Calculated properties

Q: What does RPBE give for C substituting for Si at the coincidence NiSi2–TiN interface (Si-terminated NiSi2(111), N-terminated TiN(111)) (1 solute per 0.88 nm², 7:12 surface unit cell match, twist angle 10.9°, TiN strain -2.8% and -2.8%) (remark: not checked against measurements; an idealized interface, with no sites tried inside the TiN; the solute relaxes over 1 Å off that site)?
A: The segregation energy from its most stable form, off the lattice sites beside an empty Si site, in bulk NiSi2 (negative if bound) (most stable site) is -1.38 eV.